formula	symmetry	system	theory	result
cubic W₃Pt	Pm3̄n	-	LDA	DOS within ~0.2 eV of EF 0.870 states/eV per atom
Al2SiO	I-42d	-	TPSS	DOS within ~0.2 eV of EF 0.067 states/eV per atom
tetragonal V₄MnRu	P4/mmm	-	GGA-PBEsol	DOS within ~0.2 eV of EF 0.639 states/eV per atom
tetragonal SrHg₄Ge₃	P4/mmm	-	MS-PBEl	DOS within ~0.2 eV of EF 0.290 states/eV per atom
tetragonal MnCoCdSi	P4mm	-	LDA	DOS within ~0.2 eV of EF 0.394 states/eV per atom; mean Fermi speed 4.110 10⁵ m/s; spin polarisation near the Fermi level 3.79 %; largest local spin magnetic moment μ_spin 2.265 μ_B
W3CrB4	Imm2	-0.75% uniaxial strain along [100]	GGA-PBEsol	DOS within ~0.2 eV of EF 0.432 states/eV per atom; strain-induced change in total energy 0.852 meV/atom; longitudinal stress in uniaxial tension (+) or compression (−) -3.489 GPa
TiRh2Al5	Cm	+1.6% uniaxial strain along [001]	mBEEF	DOS within ~0.2 eV of EF 0.485 states/eV per atom
tetragonal YSc₂GaC	P4/mmm	in the YSc₂AlC lattice	LDA	DOS within ~0.2 eV of EF 0.287 states/eV per atom